Computed values

Task: estimate the r2SCAN result for Re diffusion in bulk Ir (remark: this method missed its lab check; not relaxed in its magnetic state).
Answer: activation energy including any defect formation 4.99 eV

Task: estimate the r2SCAN result for diffusion of O along the boundary of a Σ7 (321)[-111] symmetric tilt bicrystal of fcc Cu (remark: this method missed its lab check).
Answer: activation energy including any defect formation (along [-111]) 0.57 eV, activation energy including any defect formation (along [1-45]) 0.57 eV, activation energy in the easiest direction minus the bulk's -0.02 eV and activation energy in the easiest direction minus the bulk's, plus the segregation energy -0.93 eV